First-principles data

Crystal; Functional; Remark; Threshold voltage shift [V]; Additional thickness [Å]; per-cation energy referenced to the corresponding crystalline oxide [eV]
SiO2(amorphous)/HfO2(largely crystalline) with a layer of 75% La–25% Zr mixed oxide; r²SCAN; a learned potential made the glass; -0.582; 2.854; -0.374
amorphous SiO2/largely crystalline HfO2 with an oxide layer of 50% Mo and 50% Y; r²SCAN; a learned potential made the glass; -0.226; 3.536; -0.295
SiO2(amorphous)/HfO2(largely crystalline) with a layer of 75% In–25% Lu mixed oxide; r²SCAN; a learned potential made the glass; -0.205; 2.389; 0.345
amorphous-SiO2/mostly crystalline HfO2 interface with an oxide layer of Al and Ho in a 50:50 ratio at a dose of 10.9×10¹⁴ cations per cm²; r²SCAN; "a learned potential made the glass; this method failed its lab check"; -0.282; 3.296; 0.136
SiO2(amorphous)/HfO2(largely crystalline) with a layer of 75% C–25% Al mixed oxide; r²SCAN; a learned potential made the glass; -0.354; 3.407; 0.011
amorphous SiO2/largely crystalline HfO2 with an oxide layer of 50% B and 50% Mo; r²SCAN; a learned potential made the glass; -0.224; 3.355; -0.076
amorphous SiO2/largely crystalline HfO2 with an oxide layer of 75% V and 25% Y; r²SCAN; a learned potential made the glass; -0.318; 3.408; -0.240
amorphous SiO2/largely crystalline HfO2 with an oxide layer of 75% Pb and 25% Ta; r²SCAN; a learned potential made the glass; -0.718; 3.121; -0.377
SiO2(amorphous)/HfO2(largely crystalline) with a layer of 50% Lu–50% Tl mixed oxide; r²SCAN; a learned potential made the glass; -0.734; 2.545; -0.198
a-SiO2/largely crystalline HfO2 with a layer of SnO_x at an areal cation density of 3.6×10¹⁴/cm²; r²SCAN; "a learned potential made the glass; this method failed its lab check"; -0.082; 1.426; 0.918
SiO2(amorphous)/HfO2(largely crystalline) with a layer of 75% V–25% Zr mixed oxide; r²SCAN; a learned potential made the glass; -0.141; 3.387; -0.094
amorphous SiO2/largely crystalline HfO2 with an oxide layer of 75% Pr and 25% Zr; r²SCAN; a learned potential made the glass; -0.411; 2.804; -0.261
amorphous SiO2/largely crystalline HfO2 with an oxide layer of 75% Tm and 25% C; r²SCAN; a learned potential made the glass; -0.318; 2.791; 0.165
SiO2(amorphous)/HfO2(largely crystalline) with a layer of 75% Pm–25% Mg mixed oxide; r²SCAN; a learned potential made the glass; -0.619; 2.385; -0.211
SiO2(amorphous)/HfO2(largely crystalline) with a layer of 75% Ba–25% Pb mixed oxide; r²SCAN; a learned potential made the glass; -1.368; 3.132; -1.175
amorphous-SiO2/mostly crystalline HfO2 interface with an oxide layer of B and Ba in a 50:50 ratio at a dose of 10.9×10¹⁴ cations per cm²; r²SCAN; "a learned potential made the glass; this method failed its lab check"; -1.171; 3.901; -0.903
SiO2(amorphous)/HfO2(largely crystalline) with a layer of 75% Sc–25% Ba mixed oxide; r²SCAN; a learned potential made the glass; -0.555; 2.380; -0.338
SiO2(amorphous)/HfO2(largely crystalline) with a layer of 50% Cs–50% Hg mixed oxide; r²SCAN; a learned potential made the glass; -1.656; 3.236; -1.076
amorphous SiO2/largely crystalline HfO2 with an oxide layer of 50% B and 50% Pa, at 3.6×10¹⁴ cations/cm²; r²SCAN; "a learned potential made the glass; this method failed its lab check"; -0.231; 1.426; 0.274
amorphous SiO2/largely crystalline HfO2 with an oxide layer of 50% Nb and 50% Sc, at 10.9×10¹⁴ cations/cm²; r²SCAN; "a learned potential made the glass; this method failed its lab check"; -0.199; 4.074; 0.109
amorphous SiO2/largely crystalline HfO2 with an oxide layer of Mg; r²SCAN; a learned potential made the glass; -0.404; 1.498; 0.069
amorphous-SiO2/mostly crystalline HfO2 interface with an oxide layer of Ag and Y in a 50:50 ratio at a dose of 10.9×10¹⁴ cations per cm²; r²SCAN; "a learned potential made the glass; this method failed its lab check"; -1.019; 3.376; 0.023
SiO2(amorphous)/HfO2(largely crystalline) with a layer of 50% Ge–50% Y mixed oxide; r²SCAN; a learned potential made the glass; -0.162; 2.628; 0.096
SiO2(amorphous)/HfO2(largely crystalline) with a layer of 50% Ca–50% Pr mixed oxide; r²SCAN; a learned potential made the glass; -0.807; 2.442; -0.527
amorphous SiO2/largely crystalline HfO2 with an oxide layer of Ac; r²SCAN; a learned potential made the glass; -0.705; 3.351; -0.646
SiO2(amorphous)/HfO2(largely crystalline) with a layer of 75% Rb–25% Mg mixed oxide; r²SCAN; a learned potential made the glass; -1.719; 2.594; -1.401
SiO2(amorphous)/HfO2(largely crystalline) with a layer of 50% Ra–50% Yb mixed oxide; r²SCAN; a learned potential made the glass; -0.791; 3.121; -0.601
SiO2(amorphous)/HfO2(largely crystalline) with a layer of 75% Ta–25% Mg mixed oxide; r²SCAN; a learned potential made the glass; -0.148; 2.886; 0.144
amorphous-SiO2/mostly crystalline HfO2 interface with an oxide layer of Ge and Rb in a 50:50 ratio at a dose of 3.6×10¹⁴ cations per cm²; r²SCAN; "a learned potential made the glass; this method failed its lab check"; -0.811; 1.475; -1.129
SiO2(amorphous)/HfO2(largely crystalline) with a layer of 75% Ta–25% Zr mixed oxide; r²SCAN; a learned potential made the glass; -0.092; 3.145; 0.218
SiO2(amorphous)/HfO2(largely crystalline) with a layer of 75% Zr–25% Sn mixed oxide; r²SCAN; a learned potential made the glass; -0.150; 2.700; 0.458
amorphous SiO2/largely crystalline HfO2 with an oxide layer of Nb, at 3.6×10¹⁴ cations/cm²; r²SCAN; "a learned potential made the glass; this method failed its lab check"; -0.245; 1.720; 0.014